Formula  Space group  System  expt.  Method  Remark  Result
TiSi  -  (010) film, thickness of about 13 Å, with substitution of the outermost Ti by Hf  -  DFT-PBE  -  mean nearest-neighbour (NN) spacing 2.639 angstrom; height difference Δz between the highest and lowest atoms 11.09 angstrom; separation between a replacement atom and the closest atom in the rest of the thin film 2.648 angstrom
theta-TaN(11$\bar{2}$0) surface  -  8.8 Å thin film  -  PET-MAD-S 1.6 (machine-learned potential)  -  specific surface energy 3.33 J/m2
ordered GaSb$_{0.5}$As$_{0.5}$  P$\bar{4}$m2  neutral Sb vacancy defect, 32-atom simulation cell, with respect to the elemental phases  -  DFT-r2SCAN  doubtful  E$_f$ 3.06 eV
Si2CGe  R3m  (11-20) surface, 6.9 Å film  -  DFT-PBE  -  specific surface energy 0.53 J/m2
CuCo$_2$S$_4$  I4$_1$/amd  neutral Cu-on-S antisite defect, calculated in a cell of 28 atoms  -  DFT-PBE  -  average nearest-neighbor outward relaxation at the defect site 0.151 angstrom; maximum host-atom displacement 0.389 angstrom
orthorhombic PtSi  Pnma  (010) surface, 3.6 Å film  PtSi (Pnma): work function 4.97 eV  optB88-vdW  -  electron work function 5.24 eV
InGaTe5  I-4  (100) surface, 7.9 Å film  -  DFT-PBEsol  -  specific surface energy 0.24 J/m2
marcasite-type CuSe$_2$  -  substitutional S impurity at the Se site, x_S = 6.25%  -  DFT-PBE  -  a 5.029 angstrom; lattice parameter b 6.228 angstrom; unit cell dimension c 3.802 angstrom; ⟨d⟩ from the doped site to its 4 NNs 2.416 angstrom; per-atom volume change ΔV/V$_0$ -0.900 %